Simulation summary

## InBiCa2O6 (P2_1/c, monoclinic)
r²SCAN results
incompressibility: 140 GPa

## Ga2Ta5Ge (I4/mcm, tetragonal)
r²SCAN results
incompressibility: 206 GPa

## SnRbCsCl4 (I4mm, tetragonal)
r2SCAN+rVV10 results
average Cs Bader charge: 0.88 e
average Rb Bader charge: 0.89 e
average Sn Bader charge: 1.32 e
average Cl Bader charge: -0.77 e

## C7H6O3S (P2_1/c, monoclinic)
r2SCAN+rVV10 results
principal EFG component Vzz at the S site: 17.1 ×10²¹ V/m²
EFG asymmetry parameter η at the S site: 0.79
S quadrupolar coupling magnitude: 28.6 MHz
highest S NQR frequency: 15.8 MHz

## CaCuGe3 (C2/m)
r²SCAN results
average Bader volume per Ca atom: 13.8 Å³
average Bader volume per Cu atom: 15.5 Å³
average Bader volume per Ge atom: 22.2 Å³

## Ni7Ti3As4 (C2/m, monoclinic)
r²SCAN results
shear modulus G: 73.7 GPa
Young's modulus of elasticity: 195 GPa
Poisson's ratio ν: 0.32
density: 7.84 g/cc
inverse volume compressibility: 182 GPa
universal elastic anisotropy index: 0.08

## Ru4La8Ca (C2/m, monoclinic)
r²SCAN results
V/N: 32.4 Å^3/atom

## Rb4N2Cl3 (C2/c)
r2SCAN+rVV10 results
density-of-states mass of conduction electrons: 16 mₑ
effective density of states in the conduction band at room temperature: 1.6e+21 per cm³
energy offset of the next same-spin conduction band: 0.00 eV
E_CBM(opposite spin) − E_CBM: 0.13 eV
effective mass of a hole (m*h): 29 mₑ
m*_DOS,h: 9.7 mₑ